{"formula": "YGe2", "sg": "I41/amd, #141", "case": "(001) biaxial strain, ε∥ = +2%, ε⊥ = 0", "xc": "r²SCAN", "nearest-neighbor distance averaged over all atoms [Å]": 2.743, "d_min(Ge–first shell) [Å]": 2.545, "distance from germanium to the furthest atom in its first coordination sphere [Å]": 2.578}
{"formula": "InSnP", "sg": "I4mm, #107", "xc": "PET-OMat-S (machine-learned potential)", "remark": "without LO-TO splitting", "highest Γ-point phonon frequency [cm⁻¹]": 148}
{"formula": "copper(II) tantalate", "sg": "P42/mnm, #136", "case": "-3% axial strain in the [110] direction", "xc": "r²SCAN", "largest local spin magnetic moment μ_spin [Bohr magnetons]": 0.732, "elastic strain energy [meV/atom]": 1.931, "uniaxial normal stress (compression negative) [GPa]": -4.262}
{"formula": "B4 magnesium monosulfide", "xc": "HSE06", "calculated smallest valence-to-conduction band gap at the same k-point [eV]": 4.547}
{"formula": "stannite Cu2HgGeS4", "sg": "I-42m", "case": "+1% biaxial strain in the (100) plane", "xc": "HSE12+SOC", "calculated smallest valence-to-conduction band gap at the same k-point [eV]": 1.594, "elastic strain energy [meV/atom]": 1.001, "average in-plane stress (tensile positive) [GPa]": 0.795, "experimental value": "unstrained Cu2HgGeS4 (high-temperature orthorhombic, Pmn21): band gap = 1.6 eV"}
{"formula": "Zr6RuRh", "sg": "I4/mmm", "case": "-2.4% biaxial strain in the (001) plane", "xc": "PET-MAD-S 1.6 (machine-learned potential)", "volume [Å3/atom]": 20.2}
{"formula": "Mg2CdGeS4", "sg": "Cm", "xc": "r2SCAN+rVV10", "average DOS within approximately ±0.2 eV of the Fermi level [states/eV per atom]": 0.012}
{"formula": "O", "sg": "Cmme", "xc": "LDA", "incompressibility [GPa]": 19, "experimental value": "O2 (γ, Pm-3n): bulk modulus = 2.24 GPa (54 K, calculated from measured elastic constants)"}
{"formula": "SrMnO3", "sg": "R-3c", "case": "no spin", "xc": "PBEsol", "average DOS within approximately ±0.2 eV of the Fermi level [states/eV per atom]": 1.181, "total energy relative to the ferromagnetically initialized calculation [meV per Mn atom]": 722.0}
{"formula": "α-carbon monoxide", "xc": "r2SCAN+D3(BJ)", "volume [Å3/atom]": 19.9}
{"formula": "GaSc2B2P4N", "sg": "Imm2, #44", "xc": "PET-MAD-S 1.6 (machine-learned potential)", "volume [Å3/atom]": 16.4}
{"formula": "Cd3SnTe4", "sg": "Pm-3m, #221", "case": "+1.5% shear deformation between [110] and [001]", "xc": "r²SCAN", "calculated band gap [eV]": 0.00}
{"formula": "Zr3Fe2Ni", "sg": "I4/mmm", "xc": "r²SCAN", "magnetic moment per atom [μB per atom]": 0.28}
{"formula": "In5H9", "sg": "I4mm", "xc": "optB88-vdW", "average DOS within approximately ±0.4 eV of the Fermi level [states/eV per atom]": 0.201}
{"formula": "Mg4AgAl3", "sg": "P4/mmm, #123", "xc": "r2SCAN+SOC", "average DOS within approximately ±0.2 eV of the Fermi level [states/eV per atom]": 0.334}
{"formula": "plutonium monosilicide", "sg": "Pnma, #62", "xc": "r2SCAN-L", "remark": "doubtful: it includes the strain energy of another functional's geometry", "enthalpy of formation [eV atom⁻¹]": -0.66}
{"formula": "Sc6As4TeS", "sg": "C2/m, #12", "case": "+2% [001] uniaxial strain, lateral dimensions fixed", "xc": "HSE06", "average DOS within approximately ±0.4 eV of the Fermi level [states/eV per atom]": 0.290}
{"formula": "Y3ScGa4O12", "sg": "Pm, #6", "xc": "LDA", "remark": "doubtful: it includes the strain energy of another functional's geometry", "enthalpy of formation [eV atom⁻¹]": -3.04}
{"formula": "K6ZnCdH10", "sg": "I-42m, #121", "xc": "PET-OMat-S (machine-learned potential)", "volume [Å3/atom]": 18.6}
{"formula": "KLiCrO4", "sg": "I-4, #82", "xc": "HSE06", "calculated smallest valence-to-conduction band gap at the same k-point [eV]": 4.675}
{"formula": "Mg2In6N", "sg": "Fm-3m, #225", "xc": "WC", "remark": "doubtful: it includes the strain energy of another functional's geometry", "enthalpy of formation [eV atom⁻¹]": 0.16}
{"formula": "Ti4Te5S", "sg": "C2/m, #12", "xc": "PBEsol", "enthalpy of formation [eV atom⁻¹]": -0.88}
{"formula": "HgZn5S5Se", "sg": "P3m1, #156", "case": "-2.4% axial strain in the [0001] direction", "xc": "r²SCAN", "onset of the high-absorption region (α ≥ 10/μm) [eV]": 3.481, "R at 589 nm [%]": 20.08, "RI at 589 nm": 2.617, "k (589 nm)": 0.124, "RI at 193 nm": 2.449, "k (193 nm)": 1.840}
{"formula": "GdMn5P3", "sg": "Cmcm, #63", "xc": "PBE+U", "a-axis lattice constant [Å]": 3.743, "unit-cell edge length b [Å]": 11.92, "c lattice constant [Å]": 10.93}
{"formula": "Li2MgSiTe4", "sg": "I-4, #82", "case": "lattice fixed to that of Li2MgGeTe4", "xc": "PBEsol", "stiffness matrix element C33 [GPa]": 33.58, "stiffness matrix element C44 [GPa]": 13.93, "Poisson's ratio (Voigt–Reuss–Hill average)": 0.330, "polycrystalline longitudinal sound velocity [km s⁻¹]": 3.127, "polycrystalline transverse sound velocity [km s⁻¹]": 1.575, "ΘD (elastic) [K]": 167.9}
{"formula": "MnNi7", "sg": "Im-3m, #229", "xc": "HSE06", "average DOS within approximately ±0.2 eV of the Fermi level [states/eV per atom]": 0.254, "spin polarization ratio near the Fermi energy [%]": 29.47, "largest local spin magnetic moment μ_spin [Bohr magnetons]": 3.943}
{"formula": "MgCd2ZnS4", "sg": "P-42m", "xc": "PBEsol", "incompressibility [GPa]": 65}
{"formula": "Sr2MgTe3", "sg": "P-3m1", "xc": "PBEsol", "lowest optical phonon frequency at Γ (imaginary shown as negative) [cm⁻¹]": 61.58, "mean electronic dielectric constant ε∞": 7.053, "static refractive index n(0) averaged over directions": 2.656, "birefringence n∥ − n⊥ relative to the optic axis": 0.013}
{"formula": "SbNO2F6", "sg": "Cmmm, #65", "case": "at 8 GPa", "xc": "rev-vdW-DF2", "calculated smallest valence-to-conduction band gap at the same k-point [eV]": 3.769}
{"formula": "Pb3Ge2SSe4", "sg": "R3m, #160", "case": "lattice fixed to that of Pb3Sn2SSe4", "xc": "r²SCAN", "calculated smallest valence-to-conduction band gap at the same k-point [eV]": 0.897}
{"formula": "Fe3Pd5", "sg": "P4/mmm", "case": "-2.4% uniaxial strain along [100]", "xc": "PBEsol+DMFT", "largest local d moment surviving at long times in the paramagnet [Bohr magnetons]": 2.805, "largest unscreened (instantaneous) d-shell local moment [Bohr magnetons]": 2.955}
{"formula": "Zr3P4", "sg": "I-43d, #220", "xc": "PBEsol", "average DOS within approximately ±0.4 eV of the Fermi level [states/eV per atom]": 0.240}